Simulation summary

SnGe2Si (space group I-42d), (101) surface, ending in Ge over Sn, from the bulk band edges by HSE → EA 3.55 eV
Ca3CoIrO6 (space group R-3c), (10-11) surface, ending in Ca over O, from the bulk band edges by HSE → EA 3.25 eV
BaMn3(P2O7)2 (space group P2_1/c), (100)-oriented surface, outermost layer a half layer of MnO2, subsurface O, from the bulk band edges by r²SCAN+U → EA 2.88 eV
Ni9O10 (space group P-1), (1-10)-oriented surface, outermost layer O, subsurface Ni, O, Ni and O, from the bulk band edges by r²SCAN+U → EA 4.96 eV
triclinic CaGe2O5, (010)-oriented surface, outermost layer O, subsurface CaGeO, from the bulk band edges by r²SCAN → EA 3.50 eV
YOF (space group Pnma), (100)-oriented surface, outermost layer O, subsurface Y, from the bulk band edges by r²SCAN → EA -0.14 eV
Sr8Bi4OF2 (space group I4/mmm), (001)-oriented surface, outermost layer Sr, subsurface Bi, from the bulk band edges by r²SCAN+rVV10 → EA 1.88 eV
Zn2Si2AsP3 (space group C2), (100)-oriented surface, outermost layer a half layer of AsP, subsurface ZnSi, from the bulk band edges by r²SCAN → EA 4.24 eV